Simulation summary

According to RPBE, GeH4 adsorbate on the clean (111) surface of palladium (coverage 0.95 per nm², reacted: split into GeH (on Pd) and 3 × H (on Pd), 3 Ge-H bonds opened) has a shortest Ge-Pd bond length between adsorbate and surface of 2.38 angstrom.